crystal	symmetry	system	theory	remark	result
TiN	Fm-3m, No. 225	randomly placed Cu atoms on Ti sites, 6% of Ti sites, equivalent to 2.9 per 100 total lattice sites	r2SCAN on PBEsol geometries	-	g(E<sub>F</sub>), electronic density of states per atom at the Fermi level 0.37 states/(eV atom)
bulk diffusion of In in Ru	-	-	r2SCAN	this method missed its lab check	activation enthalpy of diffusion, including any defect formation enthalpy 4.77 eV
rutile SnO<sub>2</sub>	-	Tc-for-Sn substitution (Tc<sub>Sn</sub>), charge 0, spin 3/2, about D2h symmetry, nucleus: Sn with 6 O at 2.06 to 2.07 Å, 3.71 Å from the atom with the most spin, mean of 4 alike, the lower in isotropic coupling's size of 2 such	PBEsol on HSE06 geometries	-	N↑ − N↓ in the atom's Voronoi cell 0.005 electrons
gas-phase conversion of NbClF<sub>4</sub> to NbCl<sub>2</sub>F<sub>3</sub> via protonolysis by HCl with release of HF	-	-	CCSD(T)//ωB97X-D3(BJ)	the same calculation in ωB97M-V missed its lab check on activation energies; the saddle lies below the separated products; its basis overbinds saddles with such heavy atoms, so the barrier is probably too low	singlet TS enthalpy relative to isolated reactants (T = 298 K) 24.6 kJ mol⁻¹
Co(CO)<sub>2</sub>* → Co(CO)* + CO* on the Al/Co-terminated CoAl(110) surface with 13.2 preadsorbed Al atoms/nm²	-	slab cell with a surface area of 0.91 nm²	r2SCAN+rVV10//rev-vdW-DF2	the same calculation in rev-vdW-DF2 missed its lab check on clean surfaces' barriers; the slab's lower magnetic state isn't used	E<sub>a</sub> from the adsorbed reactant 0.63 eV; reverse activation energy relative to the separately adsorbed products 1.24 eV
CH<sub>3</sub>CH(CH<sub>3</sub>)OH* → CH<sub>3</sub>CH(CH<sub>2</sub>)OH* + H* on Rh(111) with 2.5 nm⁻² of preadsorbed N,N'-dimethylacetamidinate	-	1.57 nm² cell, Me-amd: N,N'-dimethylacetamidinate	harmonic transition-state theory on r2SCAN+rVV10//rev-vdW-DF2	the same calculation in rev-vdW-DF2 missed its lab check on clean surfaces' barriers; any barrier to entering the layer is left out; the slab's lower magnetic state isn't used; may be too fast, as any rise to the separated fragments isn't counted	log10 of the reactive sticking coefficient at 300 °C, neglecting site blocking by the layer -1.5
interstitial H near the interface of SiO<sub>2</sub> on Si<sub>0.75</sub>Ge<sub>0.25</sub>(110) strained to Si	-	in Si<sub>0.75</sub>Ge<sub>0.25</sub>, 0.3 Å from interface 1, bonds to 2 Si in charge state +1, to 1 Si in charge state -1	HSE06	one site in one model; this method missed its lab check; includes rebonding	1D configuration coordinate offset ΔQ, charge states +1/-1 6.0 amu^½ Å
non-crystalline In-Zn oxide of metal composition In:Zn = 1:2	-	Zn atom (bonded to 4 O; 3.64 Å from the defect) at interstitial H (charge +1; as a hydroxyl; nearest metals Zn at 2.4 Å, Zn at 2.5 Å, Zn at 2.6 Å, Zn at 2.7 Å and In at 2.7 Å)	r2SCAN	not checked against measurements; a learned potential made the glass; without the cell's charged background, about 0.2 eV higher per unit of positive charge; with the core hole its sign may differ	ΔE<sub>B</sub>(Zn 1s, initial state) with respect to the pristine-film Zn average -0.19 eV; initial-state Zn 1s core-level shift (CLS) from the same atom's binding energy in the pristine structure 0.01 eV
HfSiO4	I41/amd	Al on Si's site next to P on Si's site, charge -1, spin 1/2, about C1 symmetry, nucleus: Hf with 8 O at 2.10 to 2.27 Å, 3.49 Å from the atom with the most spin	HSE06	this charge is never the stable one; the isotropic part lacks core polarization	smallest-magnitude principal value of the ¹⁷⁷Hf hyperfine tensor -6.12 MHz; hafnium-177 hyperfine interaction tensor eigenvalue with the middle absolute value -7.09 MHz; ¹⁷⁷Hf principal hyperfine coupling constant (largest in magnitude) -7.17 MHz
the gas-phase protolysis Ru(Me-amd)2(CO)2 + CH3OH → Ru(Me-amd)(CH3O)(CO)2 + HMe-amd	-	HMe-amd: N,N'-dimethylacetamidine, Me-amd: N,N'-dimethylacetamidinate	ωB97X-V	-	newly formed Ru–O bond distance in product 1 1.94 Å; BO_Mayer(Ru–O) of the new bond in product 1 0.78; first product's Hirshfeld charge on ruthenium 0.47 e
rutile TiO<sub>2</sub>	-	vanadium-for-Ti substitution, charge -1, spin 1, about D2h symmetry, nucleus: O with 2 Ti at 1.91 to 1.93 Å and 1 V at 2.00 Å, 2.0 Å from the atom with the most spin, mean of 2 alike	HSE06	-	smallest-magnitude principal value of the ¹⁷O hyperfine tensor 1.38 MHz; intermediate-magnitude principal value of the ¹⁷O hyperfine tensor 2.78 MHz; ¹⁷O principal hyperfine coupling constant (largest in magnitude) 5.13 MHz; core-polarisation term of the isotropic ¹⁷O HFCC -0.73 MHz
amorphous In-Ga-Zn-O (In:Ga:Zn = 1:4:1)	-	H atom (neighbours Ga at 1.53 Å (which has 3 O); nearest O at 2.72 and 2.82 Å) at an O vacancy holding one H (charge -1; as H on metal; the missing O was bonded to 3 Ga; nearest metals Ga at 1.7 Å, Ga at 1.7 Å, Ga at 1.7 Å, Ga at 3.5 Å and Ga at 3.7 Å)	LAK on r2SCAN geometries	such values missed their lab check, which had only other elements; a learned potential made the glass; metals trap two of the electrons, and in HSE06 such forms are almost never as stable as charge +1	C_Q (e²qQ/h) of ²H 0.087 MHz; asymmetry parameter of the nuclear quadrupole interaction 0.02